Simulation summary

Ca3Pd7Ag2 [C2/m, no. 12], neutral V(Pd) center (7-fold site), 36-atom cell, chemical potentials of the pure elements by DFT (PBEsol) (remark: doubtful: it relaxed to a cell whose proportions differ from the given one's by over 8%) => defect formation enthalpy ΔHf 1.53 eV
Li2MgRuO4 [P2/m, no. 10], neutral V(O) center (next to 3 Li, 1 Mg and 2 Ru), 32-atom cell, chemical potentials of the pure elements by DFT (r2SCAN) => defect formation enthalpy ΔHf 3.89 eV
ZnTiNb2O8 [P2, no. 3], neutral Ti(Nb) center (4-fold site), 24-atom cell, chemical potentials of the pure elements by DFT (r2SCAN) (remark: doubtful: the cell's symmetry or starting geometry may have kept it from a lower structure) => defect formation enthalpy ΔHf 1.54 eV
Sr2IrAuIn4 [Amm2, no. 38], neutral In(Au) center, 32-atom cell, chemical potentials of the pure elements by PET-OMat-S (machine-learned potential) => defect formation enthalpy ΔHf 1.01 eV
MgCd2HgTe4 [Pm], neutral Te vacancy (next to 3 Cd and 1 Mg), 32-atom cell, from the pure elements by hybrid DFT (HSE06) => defect formation enthalpy ΔHf 3.18 eV
Mo2RuTe4 [P1, no. 1], neutral V(Te) center (site 3 of 8), 28-atom cell, chemical potentials of the pure elements by DFT (r2SCAN) => defect formation enthalpy ΔHf 2.22 eV
Ba2CaUO6 [P2_1/c, no. 14], neutral V(U) center, 40-atom cell, chemical potentials of the pure elements by DFT (PBEsol) => defect formation enthalpy ΔHf 21.34 eV
In2GeSTe2 [P3m1, no. 156], neutral V(In) center (next to 3 S and 3 Te), 24-atom cell, chemical potentials of the pure elements by r2SCAN+SOC => defect formation enthalpy ΔHf 0.20 eV
RuPt2CuAl2 [P-4m2, no. 115], neutral Al(i) center, 24-atom cell, chemical potentials of the pure elements by DFT (PBEsol) => defect formation enthalpy ΔHf -3.21 eV
MgRh6Si4 [P-6m2], neutral Si vacancy (9-fold site), 33-atom cell, from the pure elements by r2SCAN+D3(BJ) => defect formation enthalpy ΔHf 5.08 eV
Ba3Sc2WO9 [P-3m1, no. 164], neutral V(Ba) center (site 1 of 2), 30-atom cell, chemical potentials of the pure elements by WC (remark: doubtful: it includes the strain energy of another functional's geometry) => defect formation enthalpy ΔHf 9.35 eV
K4CdCl6 [R-3c, no. 167], neutral Cd(i) center, 44-atom cell, chemical potentials of the pure elements by DFT (LDA) (remark: doubtful: it includes the strain energy of another functional's geometry) => defect formation enthalpy ΔHf 1.87 eV
MgZn2S3 [I-4m2, no. 119], neutral Zn(Mg) center, 30-atom cell, chemical potentials of the pure elements by DFT (r2SCAN) => defect formation enthalpy ΔHf 1.31 eV
Pd2NiZn [Fm-3m], neutral Zn vacancy, 32-atom cell, from the pure elements by DFT (r2SCAN) (remark: doubtful: the run may have ended in a false, metastable or unconverged electronic or spin state) => defect formation enthalpy ΔHf 2.13 eV
V13Pd3 [Amm2, no. 38], neutral v(V) center (site 2 of 7), 32-atom supercell, V-rich conditions by DFT (r2SCAN) => defect formation enthalpy ΔHf 2.25 eV
Sr2CaNbO6 [P21/c], neutral Nb vacancy, 40-atom cell, from the pure elements by BEEF-vdW (remark: doubtful: it includes the strain energy of another functional's geometry) => defect formation enthalpy ΔHf 11.51 eV